Relaxed structures from a DFT study of Mo substituting for Co at the coincidence interface of Si-terminated CoSi2(111) with Ta-terminated WC-type TaN(0001)

They can include metastable forms and reference structures, such as a clean host or a free molecule. Learned potentials proposed many of the starting structures, and made any amorphous part.

A periodic cell (Co34MoN36Si70Ta48), relaxed in r2SCAN with the first 45 atoms held:
189
Lattice="9.3964 3.255 0 -7.5171 6.51 0 -0.1639 0.9145 26.5371" pbc="T T T"
Si 1.687 0.742 0.128
Si -0.131 4.011 0.103
Si 3.576 4.045 0.129
Si 7.318 3.988 0.099
Si -3.946 4.058 0.101
Si -2.024 7.272 0.135
Si 1.707 7.274 0.096
N 1.868 2.199 21.622
N -0.972 2.737 21.575
N 6.531 3.838 21.599
N 3.727 4.382 21.619
N 0.939 4.903 21.608
N -1.88 5.462 21.583
N -4.708 6.033 21.604
N 5.61 6.568 21.572
N -2.832 8.194 21.626
N 2.803 7.103 21.67
N -0.011 7.632 21.677
N 1.852 9.805 21.669
Ta 0.573 3.221 23.025
Ta 5.259 4.99 23.018
Ta -3.072 6.56 23.031
Ta -2.212 3.837 23.082
Ta 8.086 4.396 23.073
Ta 2.438 5.461 23.113
Ta -0.325 5.97 23.085
Ta -5.94 7.055 23.11
Ta 4.397 7.661 23.074
Ta -1.253 8.77 23.114
Ta 3.425 2.756 23.169
Ta 1.547 8.18 23.328
Si 5.187 3.729 25.204
Si 1.699 3.808 25.207
Si 3.328 7.011 25.234
Si -0.369 7.232 25.238
Si -4.138 7.261 25.209
Si 1.672 10.322 25.232
Si -2.219 3.852 25.54
Co -0.35 2.758 25.626
Co -2.204 6.015 25.647
Co 5.301 6.028 25.629
Co -5.937 5.936 25.697
Co 1.456 6.027 25.702
Co -0.284 9.345 25.703
Co 3.421 2.764 26.134
Si -0.181 1.852 1.566
Si -5.814 5.109 1.578
Si -2.045 5.118 1.571
Si 1.693 5.12 1.579
Si 5.454 5.13 1.567
Si -0.169 8.378 1.58
Si 3.582 1.866 1.787
Co -3.927 4.038 2.335
Co -0.181 4.023 2.339
Co 7.333 4.044 2.334
Co 1.701 7.288 2.338
Co 1.67 0.759 2.369
Co 3.579 4.074 2.371
Co -2.02 7.272 2.376
Si -2.06 2.953 3.14
Si 1.69 2.953 3.141
Si 5.466 2.962 3.135
Si -3.933 6.2 3.147
Si -0.155 6.186 3.139
Si 3.585 6.234 3.137
Si 1.674 9.453 3.137
Si -3.941 4.059 4.644
Si 7.329 4.062 4.646
Si 1.689 7.31 4.647
Si 1.693 0.791 4.665
Si -0.196 4.047 4.652
Si 3.567 4.061 4.668
Si -2.067 7.315 4.673
Co -2.081 2.974 5.439
Co 1.689 2.959 5.424
Co 5.45 2.983 5.414
Co -3.938 6.226 5.436
Co -0.193 6.224 5.425
Co 3.578 6.237 5.417
Co 1.687 9.484 5.415
Si 1.692 5.139 6.138
Si -0.198 1.893 6.18
Si 3.576 1.894 6.188
Si -2.064 5.138 6.21
Si 5.445 5.143 6.213
Si -0.197 8.403 6.173
Si 3.573 8.403 6.158
Si -2.104 2.979 7.72
Si 1.675 2.992 7.709
Si 5.433 3.01 7.688
Si -0.229 6.24 7.707
Si 3.582 6.221 7.684
Si -3.909 6.258 7.706
Si 1.674 9.523 7.677
Co 1.688 5.161 8.419
Co -0.247 1.92 8.511
Co 3.607 1.925 8.503
Co -0.228 8.447 8.477
Co 3.609 8.406 8.461
Co -2.07 5.139 8.55
Co 5.404 5.136 8.564
Si 1.678 7.337 8.985
Si -5.825 7.351 9.054
Si -3.88 4.01 9.267
Si -0.148 4.111 9.31
Si 3.5 4.069 9.306
Si 7.274 4.096 9.302
Si -2.063 7.301 9.316
Si 1.715 5.461 10.627
Si 3.491 1.804 10.722
Si -0.205 1.959 10.73
Si 3.902 8.28 10.682
Si -0.337 8.515 10.706
Si -2.103 5.11 10.824
Si 5.3 5.113 10.837
Co 1.842 7.769 11.156
Co -5.946 7.123 11.264
Co 7.045 3.98 11.83
Co 3.233 4.14 11.828
Co -2.078 7.239 11.804
Co -3.888 3.901 11.859
Mo 0.046 4.34 12.031
Si -1.96 2.827 12.197
Si 5.106 2.966 12.191
Si 3.407 6.436 12.213
Si 1.691 2.521 12.327
Si -4.156 6.177 12.273
Si 0.234 6.85 12.259
Si 1.607 9.676 12.298
Ta 5.309 4.949 14.159
Ta -5.95 7.087 14.282
Ta 1.581 8.11 14.341
Ta -1.218 8.7 14.32
Ta 3.442 2.763 14.36
Ta -2.205 3.894 14.42
Ta 8.104 4.369 14.358
Ta 2.444 5.4 14.361
Ta 4.409 7.64 14.358
Ta 0.561 3.254 14.486
Ta -0.38 5.961 14.453
Ta -3.094 6.581 14.464
N 1.88 2.188 15.841
N 6.555 3.842 15.775
N 3.74 4.374 15.785
N -4.709 6.01 15.83
N 5.602 6.544 15.805
N 2.814 7.06 15.814
N 0.002 7.627 15.843
N -2.809 8.203 15.847
N 1.864 9.785 15.795
N -0.982 2.745 15.882
N 0.911 4.9 15.88
N -1.899 5.468 15.918
Ta 5.304 4.918 17.232
Ta 3.436 2.749 17.273
Ta 0.611 3.281 17.307
Ta -2.218 3.828 17.294
Ta 8.125 4.37 17.269
Ta 2.493 5.459 17.276
Ta -0.323 6.009 17.313
Ta -3.15 6.555 17.303
Ta -5.968 7.082 17.266
Ta 4.362 7.628 17.268
Ta 1.556 8.172 17.277
Ta -1.262 8.723 17.268
N 1.871 2.198 18.729
N -0.965 2.739 18.73
N 6.556 3.835 18.709
N 3.742 4.378 18.716
N 0.931 4.921 18.738
N -1.894 5.462 18.739
N -4.721 6.006 18.724
N 5.611 6.545 18.711
N 2.799 7.093 18.736
N -0.008 7.641 18.742
N -2.831 8.187 18.732
N 1.861 9.795 18.731
Ta 3.429 2.753 20.19
Ta 0.612 3.288 20.172
Ta -2.213 3.835 20.166
Ta 8.119 4.368 20.176
Ta 5.301 4.921 20.153
Ta 2.491 5.468 20.191
Ta -0.32 6.009 20.193
Ta -3.149 6.556 20.173
Ta -5.973 7.09 20.189
Ta 4.361 7.642 20.177
Ta 1.549 8.178 20.233
Ta -1.268 8.719 20.19

A periodic cell (Co34MoN36Si70Ta48), relaxed in r2SCAN with the first 45 atoms held:
189
Lattice="9.3964 3.255 0 -7.5171 6.51 0 -0.1639 0.9145 26.5371" pbc="T T T"
Si 1.687 0.742 0.128
Si -0.131 4.011 0.103
Si 3.576 4.045 0.129
Si 7.318 3.988 0.099
Si -3.946 4.058 0.101
Si -2.024 7.272 0.135
Si 1.707 7.274 0.096
N 1.868 2.199 21.622
N -0.972 2.737 21.575
N 6.531 3.838 21.599
N 3.727 4.382 21.619
N 0.939 4.903 21.608
N -1.88 5.462 21.583
N -4.708 6.033 21.604
N 5.61 6.568 21.572
N -2.832 8.194 21.626
N 2.803 7.103 21.67
N -0.011 7.632 21.677
N 1.852 9.805 21.669
Ta 0.573 3.221 23.025
Ta 5.259 4.99 23.018
Ta -3.072 6.56 23.031
Ta -2.212 3.837 23.082
Ta 8.086 4.396 23.073
Ta 2.438 5.461 23.113
Ta -0.325 5.97 23.085
Ta -5.94 7.055 23.11
Ta 4.397 7.661 23.074
Ta -1.253 8.77 23.114
Ta 3.425 2.756 23.169
Ta 1.547 8.18 23.328
Si 5.187 3.729 25.204
Si 1.699 3.808 25.207
Si 3.328 7.011 25.234
Si -0.369 7.232 25.238
Si -4.138 7.261 25.209
Si 1.672 10.322 25.232
Si -2.219 3.852 25.54
Co -0.35 2.758 25.626
Co -2.204 6.015 25.647
Co 5.301 6.028 25.629
Co -5.937 5.936 25.697
Co 1.456 6.027 25.702
Co -0.284 9.345 25.703
Co 3.421 2.764 26.134
Si -0.164 1.847 1.567
Si -5.795 5.107 1.578
Si -2.025 5.114 1.573
Si 1.715 5.115 1.582
Si 5.474 5.122 1.568
Si -0.149 8.373 1.579
Si 3.611 1.861 1.788
Co -3.907 4.032 2.334
Co -0.156 4.018 2.34
Co 7.356 4.034 2.335
Co 1.727 7.284 2.341
Co 1.692 0.757 2.369
Co 3.605 4.068 2.378
Co -1.993 7.266 2.38
Si -2.034 2.945 3.128
Si -3.907 6.193 3.134
Si -0.125 6.179 3.142
Si 3.611 6.228 3.139
Si 1.701 9.445 3.144
Si 1.72 2.947 3.151
Si 5.496 2.953 3.151
Si -3.893 4.038 4.646
Si 7.377 4.038 4.647
Si 1.733 0.788 4.667
Si -0.134 4.033 4.654
Si 3.622 4.037 4.679
Si -2.004 7.303 4.676
Si 1.743 7.296 4.655
Co -2.015 2.944 5.417
Co 1.744 2.952 5.44
Co 5.511 2.964 5.442
Co -3.892 6.223 5.409
Co -0.122 6.207 5.427
Co 3.625 6.208 5.42
Co 1.732 9.47 5.431
Si -2.01 5.125 6.144
Si 3.628 8.386 6.135
Si -0.136 1.873 6.197
Si 3.636 1.878 6.196
Si 1.754 5.127 6.202
Si 5.504 5.132 6.213
Si -0.133 8.377 6.204
Si -2.025 2.946 7.693
Si 1.766 2.969 7.719
Si 5.536 2.997 7.732
Si -0.102 6.213 7.716
Si 3.64 6.206 7.703
Si -3.824 6.253 7.688
Si 1.745 9.484 7.716
Co -1.974 5.102 8.423
Co 3.693 8.391 8.402
Co -0.155 1.911 8.531
Co 3.684 1.919 8.515
Co 1.782 5.124 8.52
Co -0.133 8.372 8.517
Co 5.507 5.157 8.554
Si -5.737 7.31 9.086
Si 1.802 7.327 9.179
Si 7.375 4.033 9.282
Si -3.855 4.072 9.254
Si -0.09 4.084 9.283
Si 3.648 4.068 9.336
Si -2.001 7.266 9.316
Si -1.958 5.058 10.6
Si -5.658 5.219 10.63
Si 3.605 1.917 10.779
Si -0.216 1.995 10.769
Si 1.777 5.205 10.777
Si 5.512 5.213 10.811
Si -0.115 8.404 10.77
Co -5.889 7.425 11.291
Co 1.962 7.448 11.422
Co 7.287 4.011 11.661
Co -3.694 4.197 11.828
Co 3.597 4.203 11.808
Co -0.173 4.289 11.861
Mo -2.087 7.044 12.019
Si 5.375 2.982 12.139
Si 1.725 2.972 12.189
Si 3.762 6.389 12.159
Si 0.278 6.529 12.241
Si 1.786 9.591 12.218
Si -1.901 2.821 12.259
Si -4.412 6.295 12.375
Ta 5.32 4.918 14.17
Ta 3.441 2.759 14.273
Ta 8.103 4.358 14.34
Ta 2.466 5.441 14.28
Ta -6.004 7.122 14.314
Ta 0.533 3.303 14.416
Ta -2.232 3.905 14.428
Ta 4.365 7.663 14.377
Ta 1.549 8.109 14.351
Ta -1.21 8.675 14.38
Ta -0.387 5.979 14.49
Ta -3.147 6.547 14.497
N 3.74 4.374 15.729
N 1.86 2.223 15.799
N -0.999 2.743 15.847
N 6.542 3.842 15.788
N 5.592 6.555 15.814
N 2.794 7.065 15.816
N -2.825 8.191 15.847
N 1.85 9.79 15.806
N 0.923 4.901 15.864
N -1.917 5.473 15.935
N -4.755 6.014 15.856
N -0.01 7.621 15.879
Ta 3.425 2.755 17.248
Ta 5.293 4.921 17.226
Ta 0.603 3.286 17.281
Ta -2.227 3.829 17.294
Ta 8.113 4.374 17.264
Ta 2.485 5.457 17.257
Ta -0.33 6.003 17.32
Ta -3.167 6.558 17.314
Ta -5.984 7.093 17.267
Ta 4.348 7.631 17.274
Ta 1.543 8.174 17.288
Ta -1.275 8.726 17.283
N 1.863 2.206 18.72
N -0.967 2.741 18.723
N 6.548 3.839 18.71
N 3.733 4.378 18.706
N 0.928 4.918 18.73
N -1.9 5.463 18.742
N -4.734 6.009 18.729
N 5.604 6.545 18.712
N 2.79 7.091 18.735
N -2.843 8.192 18.732
N 1.853 9.799 18.733
N -0.015 7.64 18.75
Ta 3.424 2.755 20.184
Ta 0.61 3.289 20.166
Ta -2.216 3.836 20.166
Ta 8.115 4.371 20.174
Ta 5.296 4.921 20.15
Ta 2.488 5.467 20.185
Ta -0.323 6.008 20.195
Ta -3.153 6.557 20.175
Ta -5.977 7.093 20.188
Ta 4.356 7.643 20.178
Ta 1.545 8.178 20.235
Ta -1.273 8.72 20.192

A periodic cell (Co34MoN36Si70Ta48), relaxed in r2SCAN with the first 45 atoms held:
189
Lattice="9.3964 3.255 0 -7.5171 6.51 0 -0.1639 0.9145 26.5371" pbc="T T T"
Si 1.687 0.742 0.128
Si -0.131 4.011 0.103
Si 3.576 4.045 0.129
Si 7.318 3.988 0.099
Si -3.946 4.058 0.101
Si -2.024 7.272 0.135
Si 1.707 7.274 0.096
N 1.868 2.199 21.622
N -0.972 2.737 21.575
N 6.531 3.838 21.599
N 3.727 4.382 21.619
N 0.939 4.903 21.608
N -1.88 5.462 21.583
N -4.708 6.033 21.604
N 5.61 6.568 21.572
N -2.832 8.194 21.626
N 2.803 7.103 21.67
N -0.011 7.632 21.677
N 1.852 9.805 21.669
Ta 0.573 3.221 23.025
Ta 5.259 4.99 23.018
Ta -3.072 6.56 23.031
Ta -2.212 3.837 23.082
Ta 8.086 4.396 23.073
Ta 2.438 5.461 23.113
Ta -0.325 5.97 23.085
Ta -5.94 7.055 23.11
Ta 4.397 7.661 23.074
Ta -1.253 8.77 23.114
Ta 3.425 2.756 23.169
Ta 1.547 8.18 23.328
Si 5.187 3.729 25.204
Si 1.699 3.808 25.207
Si 3.328 7.011 25.234
Si -0.369 7.232 25.238
Si -4.138 7.261 25.209
Si 1.672 10.322 25.232
Si -2.219 3.852 25.54
Co -0.35 2.758 25.626
Co -2.204 6.015 25.647
Co 5.301 6.028 25.629
Co -5.937 5.936 25.697
Co 1.456 6.027 25.702
Co -0.284 9.345 25.703
Co 3.421 2.764 26.134
Si -0.165 1.861 1.566
Si -5.795 5.118 1.576
Si -2.027 5.128 1.572
Si 1.715 5.128 1.581
Si 5.472 5.135 1.567
Si -0.149 8.386 1.582
Si 3.608 1.881 1.787
Co -3.907 4.047 2.333
Co -0.158 4.034 2.337
Co 7.356 4.05 2.335
Co 1.729 7.299 2.341
Co 1.691 0.772 2.365
Co 3.603 4.085 2.379
Co -1.997 7.284 2.378
Si -2.035 2.963 3.128
Si 1.717 2.965 3.144
Si 5.494 2.974 3.149
Si -3.909 6.211 3.129
Si -0.125 6.198 3.132
Si 3.613 6.245 3.146
Si 1.701 9.463 3.14
Si -3.899 4.073 4.643
Si -0.138 4.072 4.65
Si 7.377 4.074 4.647
Si 1.732 0.82 4.665
Si 3.621 4.076 4.678
Si -2.006 7.34 4.676
Si 1.752 7.327 4.653
Co -2.023 2.987 5.416
Co 1.738 2.989 5.428
Co 5.51 3.004 5.44
Co 3.631 6.245 5.431
Co -3.896 6.257 5.403
Co -0.118 6.251 5.415
Co 1.736 9.498 5.424
Si -2.009 5.166 6.129
Si -0.146 1.909 6.175
Si 3.627 1.918 6.183
Si 1.756 5.161 6.193
Si 5.509 5.174 6.222
Si -0.131 8.422 6.202
Si 3.629 8.42 6.154
Si -2.034 3.044 7.702
Si 1.745 3.014 7.707
Si 5.537 3.048 7.718
Si 3.653 6.245 7.724
Si -3.848 6.302 7.681
Si -0.072 6.278 7.693
Si 1.755 9.511 7.709
Co -1.961 5.234 8.404
Co 3.702 8.426 8.434
Co -0.185 1.942 8.482
Co 3.665 1.981 8.497
Co 1.775 5.168 8.507
Co -0.124 8.436 8.525
Co 5.525 5.198 8.573
Si -5.762 7.355 9.075
Si -0.111 4.116 9.243
Si -2.01 7.391 9.246
Si 1.812 7.363 9.198
Si -3.805 4.135 9.304
Si 3.643 4.132 9.329
Si 7.367 4.075 9.32
Si -1.871 5.322 10.57
Si 3.587 1.946 10.737
Si -0.201 1.963 10.696
Si 3.718 8.471 10.689
Si 1.751 5.179 10.767
Si -0.139 8.4 10.762
Si 5.547 5.192 10.859
Co -5.885 7.444 11.27
Co 1.881 7.391 11.463
Co -0.24 4.203 11.698
Co 7.258 3.888 11.799
Co 3.575 4.155 11.789
Co -2.099 7.19 11.892
Mo -3.476 4.229 12.018
Si 0.077 6.455 12.134
Si 5.32 2.919 12.171
Si 1.695 2.977 12.177
Si 3.747 6.37 12.158
Si 1.848 9.58 12.224
Si -4.309 6.487 12.293
Si -1.655 2.641 12.432
Ta 5.317 4.918 14.166
Ta 3.428 2.767 14.29
Ta 2.449 5.449 14.277
Ta -5.974 7.124 14.307
Ta 1.538 8.1 14.337
Ta 0.527 3.292 14.411
Ta 8.124 4.309 14.405
Ta -3.121 6.53 14.446
Ta 4.364 7.679 14.382
Ta -1.232 8.654 14.372
Ta -2.231 3.865 14.487
Ta -0.392 5.955 14.452
N 3.734 4.375 15.732
N 1.858 2.216 15.805
N 6.539 3.824 15.799
N -4.73 6.016 15.844
N 5.589 6.542 15.82
N 2.786 7.059 15.815
N -2.83 8.188 15.838
N 1.866 9.769 15.82
N -0.981 2.715 15.876
N 0.912 4.898 15.864
N -1.927 5.456 15.931
N -0.014 7.603 15.868
Ta 3.423 2.749 17.249
Ta 5.292 4.912 17.229
Ta 0.604 3.279 17.285
Ta -2.227 3.818 17.309
Ta 8.116 4.361 17.281
Ta 2.482 5.452 17.255
Ta -0.334 5.997 17.313
Ta -3.165 6.553 17.302
Ta -5.977 7.085 17.268
Ta 4.347 7.624 17.273
Ta 1.544 8.163 17.284
Ta -1.277 8.716 17.278
N 1.863 2.201 18.721
N -0.965 2.735 18.731
N 6.546 3.831 18.714
N 3.732 4.373 18.707
N 0.926 4.915 18.729
N -1.901 5.462 18.741
N -4.73 6.005 18.727
N 5.6 6.54 18.717
N 2.79 7.086 18.735
N -0.016 7.633 18.747
N -2.843 8.185 18.729
N 1.856 9.79 18.737
Ta 3.424 2.752 20.184
Ta 0.61 3.287 20.167
Ta -2.216 3.833 20.168
Ta 8.116 4.367 20.179
Ta 5.295 4.918 20.152
Ta 2.487 5.465 20.185
Ta -0.323 6.006 20.192
Ta -3.153 6.555 20.174
Ta -5.976 7.09 20.188
Ta 4.356 7.64 20.178
Ta 1.545 8.175 20.234
Ta -1.273 8.717 20.191

A periodic cell (Co34MoN36Si70Ta48), relaxed in r2SCAN with the first 45 atoms held:
189
Lattice="9.3964 3.255 0 -7.5171 6.51 0 -0.1639 0.9145 26.5371" pbc="T T T"
Si 1.687 0.742 0.128
Si -0.131 4.011 0.103
Si 3.576 4.045 0.129
Si 7.318 3.988 0.099
Si -3.946 4.058 0.101
Si -2.024 7.272 0.135
Si 1.707 7.274 0.096
N 1.868 2.199 21.622
N -0.972 2.737 21.575
N 6.531 3.838 21.599
N 3.727 4.382 21.619
N 0.939 4.903 21.608
N -1.88 5.462 21.583
N -4.708 6.033 21.604
N 5.61 6.568 21.572
N -2.832 8.194 21.626
N 2.803 7.103 21.67
N -0.011 7.632 21.677
N 1.852 9.805 21.669
Ta 0.573 3.221 23.025
Ta 5.259 4.99 23.018
Ta -3.072 6.56 23.031
Ta -2.212 3.837 23.082
Ta 8.086 4.396 23.073
Ta 2.438 5.461 23.113
Ta -0.325 5.97 23.085
Ta -5.94 7.055 23.11
Ta 4.397 7.661 23.074
Ta -1.253 8.77 23.114
Ta 3.425 2.756 23.169
Ta 1.547 8.18 23.328
Si 5.187 3.729 25.204
Si 1.699 3.808 25.207
Si 3.328 7.011 25.234
Si -0.369 7.232 25.238
Si -4.138 7.261 25.209
Si 1.672 10.322 25.232
Si -2.219 3.852 25.54
Co -0.35 2.758 25.626
Co -2.204 6.015 25.647
Co 5.301 6.028 25.629
Co -5.937 5.936 25.697
Co 1.456 6.027 25.702
Co -0.284 9.345 25.703
Co 3.421 2.764 26.134
Si -0.179 1.782 1.565
Si -2.042 5.048 1.572
Si 1.697 5.047 1.578
Si 5.461 5.056 1.569
Si -0.164 8.305 1.583
Si 3.584 8.295 1.579
Si 3.582 1.767 1.787
Co -0.175 3.941 2.335
Co -3.927 3.954 2.337
Co 7.34 3.957 2.333
Co 1.707 7.2 2.344
Co 1.666 0.673 2.374
Co 3.585 3.985 2.367
Co -2.016 7.187 2.38
Si -2.055 2.857 3.128
Si 1.697 2.856 3.143
Si 5.473 2.863 3.134
Si -3.933 6.098 3.146
Si -0.151 6.089 3.138
Si 3.593 6.135 3.14
Si 1.678 9.35 3.141
Si -3.935 3.878 4.648
Si -0.178 3.86 4.646
Si 7.339 3.872 4.644
Si 3.582 3.871 4.669
Si -5.818 7.119 4.669
Si -2.054 7.116 4.677
Si 1.709 7.117 4.656
Co -2.066 2.777 5.413
Co 1.708 2.773 5.428
Co 5.459 2.781 5.413
Co -3.943 6.035 5.433
Co -0.171 6.015 5.421
Co 3.595 6.029 5.432
Co 1.701 9.278 5.424
Si -0.181 1.684 6.143
Si 3.586 1.684 6.191
Si -2.06 4.933 6.184
Si 1.711 4.94 6.181
Si 5.467 4.932 6.212
Si -0.18 8.187 6.152
Si 3.582 8.183 6.197
Si -2.078 2.701 7.696
Si 1.724 2.697 7.706
Si 5.459 2.73 7.681
Si -3.948 5.95 7.712
Si -0.188 5.949 7.705
Si 3.612 5.93 7.726
Si 1.701 9.146 7.702
Co -0.203 1.565 8.426
Co -0.224 8.111 8.433
Co 3.633 1.623 8.515
Co -2.096 4.856 8.5
Co 1.714 4.887 8.481
Co 3.59 8.059 8.526
Co 5.483 4.854 8.558
Si -0.182 3.765 9.08
Si -5.804 7.018 9.1
Si -3.926 3.741 9.341
Si 7.329 3.726 9.254
Si 3.585 3.786 9.287
Si -2.051 6.975 9.278
Si 1.662 7.035 9.312
Si -0.284 8.068 10.614
Si -0.191 1.333 10.654
Si 1.729 4.786 10.736
Si -1.999 4.732 10.762
Si 5.537 4.761 10.827
Si 3.606 8.032 10.795
Si -3.841 8.067 10.751
Co -0.096 3.428 11.25
Co -5.678 6.977 11.317
Co 3.597 3.794 11.688
Co -3.778 3.628 11.811
Co 7.339 3.48 11.854
Co -1.792 6.833 11.906
Mo 1.479 7.104 12.014
Si 3.654 5.962 12.145
Si -1.882 2.457 12.181
Si 1.763 2.52 12.209
Si 5.278 2.567 12.241
Si -3.929 5.86 12.186
Si -0.094 5.257 12.252
Si 1.991 9.49 12.394
Ta 5.304 4.946 14.158
Ta 3.427 2.826 14.33
Ta 0.528 3.369 14.328
Ta -2.247 3.916 14.324
Ta -5.918 7.166 14.317
Ta 4.365 7.676 14.269
Ta 8.143 4.405 14.395
Ta 2.421 5.472 14.357
Ta -3.101 6.653 14.435
Ta -1.204 8.74 14.433
Ta -0.336 6.114 14.486
Ta 1.548 8.223 14.498
N 5.605 6.588 15.739
N 1.856 2.267 15.799
N -0.986 2.803 15.816
N 6.571 3.89 15.821
N 3.752 4.428 15.779
N -4.707 6.041 15.806
N 2.804 7.108 15.842
N 0.906 4.956 15.862
N -1.915 5.512 15.879
N 0 7.682 15.939
N -2.823 8.254 15.859
N 1.884 9.869 15.861
Ta 5.306 4.96 17.226
Ta 4.365 7.664 17.247
Ta 3.427 2.792 17.263
Ta 0.606 3.327 17.266
Ta -2.22 3.871 17.257
Ta 8.127 4.421 17.279
Ta 2.494 5.493 17.274
Ta -0.333 6.038 17.32
Ta -3.156 6.588 17.289
Ta -5.964 7.13 17.268
Ta 1.561 8.214 17.329
Ta -1.27 8.764 17.306
N 1.865 2.232 18.719
N -0.963 2.776 18.716
N 6.554 3.869 18.718
N 3.74 4.405 18.713
N 0.928 4.942 18.73
N -1.899 5.484 18.73
N -4.72 6.03 18.718
N 5.613 6.575 18.7
N 2.806 7.115 18.742
N -2.839 8.211 18.735
N 1.865 9.831 18.746
N -0.012 7.662 18.765
Ta 3.426 2.768 20.187
Ta 0.611 3.303 20.163
Ta -2.213 3.849 20.156
Ta 8.119 4.386 20.178
Ta 5.3 4.937 20.151
Ta 2.49 5.481 20.19
Ta -0.321 6.02 20.195
Ta -3.15 6.569 20.17
Ta -5.971 7.106 20.188
Ta 4.363 7.656 20.173
Ta 1.55 8.191 20.244
Ta -1.271 8.733 20.199

A periodic cell (Co34MoN36Si70Ta48), relaxed in r2SCAN with the first 45 atoms held:
189
Lattice="9.3964 3.255 0 -7.5171 6.51 0 -0.1639 0.9145 26.5371" pbc="T T T"
Si 1.687 0.742 0.128
Si -0.131 4.011 0.103
Si 3.576 4.045 0.129
Si 7.318 3.988 0.099
Si -3.946 4.058 0.101
Si -2.024 7.272 0.135
Si 1.707 7.274 0.096
N 1.868 2.199 21.622
N -0.972 2.737 21.575
N 6.531 3.838 21.599
N 3.727 4.382 21.619
N 0.939 4.903 21.608
N -1.88 5.462 21.583
N -4.708 6.033 21.604
N 5.61 6.568 21.572
N -2.832 8.194 21.626
N 2.803 7.103 21.67
N -0.011 7.632 21.677
N 1.852 9.805 21.669
Ta 0.573 3.221 23.025
Ta 5.259 4.99 23.018
Ta -3.072 6.56 23.031
Ta -2.212 3.837 23.082
Ta 8.086 4.396 23.073
Ta 2.438 5.461 23.113
Ta -0.325 5.97 23.085
Ta -5.94 7.055 23.11
Ta 4.397 7.661 23.074
Ta -1.253 8.77 23.114
Ta 3.425 2.756 23.169
Ta 1.547 8.18 23.328
Si 5.187 3.729 25.204
Si 1.699 3.808 25.207
Si 3.328 7.011 25.234
Si -0.369 7.232 25.238
Si -4.138 7.261 25.209
Si 1.672 10.322 25.232
Si -2.219 3.852 25.54
Co -0.35 2.758 25.626
Co -2.204 6.015 25.647
Co 5.301 6.028 25.629
Co -5.937 5.936 25.697
Co 1.456 6.027 25.702
Co -0.284 9.345 25.703
Co 3.421 2.764 26.134
Si -0.178 1.771 1.564
Si -2.039 5.038 1.572
Si 1.701 5.035 1.582
Si 5.464 5.046 1.568
Si -0.16 8.294 1.58
Si 3.588 8.285 1.579
Si 3.59 1.754 1.787
Co -3.924 3.942 2.337
Co -0.173 3.927 2.337
Co 7.342 3.945 2.331
Co 1.712 7.188 2.344
Co 3.59 3.97 2.367
Co -5.845 7.173 2.37
Co -2.009 7.174 2.38
Si -2.053 2.841 3.13
Si 1.702 2.842 3.139
Si 5.478 2.848 3.136
Si -3.926 6.085 3.141
Si -0.145 6.073 3.136
Si 3.597 6.119 3.139
Si 1.684 9.339 3.129
Si -3.928 3.846 4.649
Si -0.175 3.827 4.647
Si 7.349 3.847 4.639
Si 3.592 3.839 4.671
Si -5.807 7.092 4.665
Si -2.037 7.085 4.677
Si 1.719 7.084 4.656
Co -2.063 2.745 5.418
Co 1.711 2.744 5.422
Co 5.478 2.751 5.416
Co -3.926 6.01 5.424
Co -0.156 5.975 5.421
Co 3.602 5.995 5.433
Co 1.713 9.252 5.404
Si -0.177 1.653 6.146
Si -0.164 8.154 6.132
Si 3.599 1.663 6.175
Si -2.051 4.899 6.183
Si 1.724 4.897 6.196
Si 5.476 4.893 6.218
Si 3.597 8.159 6.175
Si -2.079 2.651 7.715
Si 1.701 2.657 7.703
Si 5.513 2.666 7.697
Si -3.92 5.921 7.704
Si -0.178 5.852 7.699
Si 3.614 5.874 7.718
Si 1.721 9.115 7.683
Co -0.218 1.51 8.427
Co -0.147 8.005 8.403
Co 3.634 1.607 8.476
Co -2.074 4.804 8.497
Co 1.721 4.811 8.515
Co 3.623 8.022 8.492
Co 5.474 4.796 8.57
Si -5.805 6.992 9.071
Si -0.186 3.674 9.185
Si -2.047 6.955 9.24
Si 1.751 6.959 9.242
Si 7.334 3.631 9.305
Si -3.902 3.695 9.324
Si 3.586 3.746 9.324
Si -0.127 7.832 10.566
Si -0.195 1.413 10.687
Si 3.622 8.037 10.738
Si -3.89 8.07 10.691
Si -2.061 4.773 10.761
Si 1.685 4.796 10.753
Si 5.456 4.723 10.861
Co -5.694 6.976 11.267
Co -0.205 3.551 11.438
Co -1.914 6.962 11.691
Co 3.46 3.872 11.809
Co 5.546 6.925 11.782
Co 1.622 7.07 11.852
Mo 7.239 3.234 12.023
Si -0.11 5.585 12.107
Si -1.997 2.416 12.17
Si 1.693 2.463 12.221
Si -3.962 5.893 12.177
Si 3.6 6.033 12.174
Si 2.089 9.328 12.299
Si 4.956 2.457 12.427
Ta 5.304 4.96 14.164
Ta 0.542 3.388 14.337
Ta -2.207 3.926 14.298
Ta -5.926 7.139 14.303
Ta 4.386 7.682 14.291
Ta 3.375 2.84 14.405
Ta 8.167 4.402 14.389
Ta 2.421 5.511 14.359
Ta -3.099 6.668 14.417
Ta 1.527 8.208 14.438
Ta -0.345 6.124 14.455
Ta -1.226 8.761 14.485
N 5.619 6.595 15.738
N 1.834 2.261 15.816
N -0.978 2.815 15.817
N 6.568 3.9 15.82
N 3.742 4.442 15.798
N -4.706 6.048 15.806
N 2.809 7.119 15.837
N 1.879 9.845 15.844
N 0.899 4.972 15.863
N -1.909 5.522 15.871
N -0.003 7.701 15.933
N -2.849 8.255 15.879
Ta 5.305 4.967 17.229
Ta 4.366 7.669 17.248
Ta 3.419 2.797 17.282
Ta 0.601 3.333 17.268
Ta -2.219 3.877 17.251
Ta 8.126 4.425 17.274
Ta 2.491 5.503 17.275
Ta -0.334 6.046 17.314
Ta -3.157 6.591 17.287
Ta -5.97 7.129 17.267
Ta 1.56 8.217 17.315
Ta -1.275 8.769 17.318
N 1.859 2.233 18.724
N -0.964 2.779 18.715
N 6.555 3.876 18.721
N 3.738 4.412 18.718
N 0.925 4.947 18.73
N -1.899 5.488 18.727
N -4.722 6.033 18.718
N 5.613 6.58 18.7
N 2.803 7.121 18.74
N -2.842 8.212 18.742
N 1.863 9.831 18.742
N -0.01 7.665 18.763
Ta 3.424 2.77 20.191
Ta 0.609 3.305 20.163
Ta -2.214 3.852 20.155
Ta 8.119 4.388 20.177
Ta 5.299 4.94 20.152
Ta 2.489 5.484 20.19
Ta -0.322 6.022 20.193
Ta -3.151 6.569 20.17
Ta -5.973 7.107 20.188
Ta 4.363 7.658 20.172
Ta 1.549 8.193 20.242
Ta -1.271 8.735 20.2
